Simulation summary

* Zr2Co3Ru [P6_3/mmc, no. 194]: r²SCAN elastic tensor component C11 252 GPa, elastic tensor component C12 181 GPa, elastic tensor component C13 128 GPa, elastic tensor component C33 199 GPa, elastic tensor component C44 41.3 GPa
* ZnAlGe2As4 [Fmm2, no. 42]: r²SCAN elastic tensor component C44 47.7 GPa, elastic tensor component C55 42.1 GPa, elastic tensor component C66 31.4 GPa
* C13H8AgF3N4O3S2 [P-1, no. 2]: r2SCAN+rVV10 elastic tensor component C11 86.4 GPa, elastic tensor component C12 28.0 GPa, elastic tensor component C13 32.3 GPa, elastic tensor component C22 21.4 GPa, elastic tensor component C23 16.0 GPa, elastic tensor component C33 37.8 GPa
* ScZr4P5 [I4/mmm]: r²SCAN elastic tensor component C11 237 GPa, elastic tensor component C12 126 GPa, elastic tensor component C13 41.5 GPa, elastic tensor component C33 316 GPa, elastic tensor component C44 55.6 GPa, elastic tensor component C66 139 GPa
* SrLa2Te4 [Cmcm]: r2SCAN+rVV10 elastic tensor component C44 11.7 GPa, elastic tensor component C55 12.7 GPa, elastic tensor component C66 25.2 GPa
* Co3Ir5 [C2/c]: r²SCAN elastic tensor component C46 11.6 GPa
* Ag3PS4 [Pmn21]: r²SCAN elastic tensor component C44 11.3 GPa, elastic tensor component C55 12.9 GPa, elastic tensor component C66 12.4 GPa
* NiTiS2 [Pnma]: r²SCAN elastic tensor component C44 69.3 GPa, elastic tensor component C55 74.3 GPa, elastic tensor component C66 66.2 GPa
* Pd4As [P-42_1c, no. 114]: r²SCAN elastic tensor component C11 218 GPa, elastic tensor component C12 134 GPa, elastic tensor component C13 142 GPa, elastic tensor component C33 194 GPa, elastic tensor component C44 29.1 GPa, elastic tensor component C66 46.4 GPa
* Pd2Pt2Cu [Immm, no. 71]: r²SCAN elastic tensor component C11 337 GPa, elastic tensor component C12 179 GPa, elastic tensor component C13 142 GPa, elastic tensor component C22 249 GPa, elastic tensor component C23 187 GPa, elastic tensor component C33 319 GPa
* BaSrNbO4 [I4mm, no. 107]: r²SCAN elastic tensor component C11 258 GPa, elastic tensor component C12 66.4 GPa, elastic tensor component C13 82.1 GPa, elastic tensor component C33 208 GPa, elastic tensor component C44 48.2 GPa, elastic tensor component C66 54.5 GPa
* YNi3CuAl [P2/m, no. 10]: r²SCAN elastic tensor component C46 10.0 GPa